Simulation summary

L12 AlZr3 was studied in MS2, where its energy of formation equals -0.31 eV per atom.
Within DFT-PBE, rock salt lithium hydride is found to have an energy of formation of -0.42 eV per atom. As measured, it has a formation enthalpy of -90 kJ/mol (cubic).